DFT results

Within PET-OMat-S (machine-learned potential), orthorhombic Pd₇SnP₂ in Fmmm, No. 69 (remark: without LO-TO splitting) is found to have a highest zone-center phonon frequency of 302 cm⁻¹. LaRhBN in P4/nmm was studied in PET-OMAD-S (machine-learned potential) (remark: without LO-TO splitting), where its highest zone-center phonon frequency equals 1002 cm⁻¹.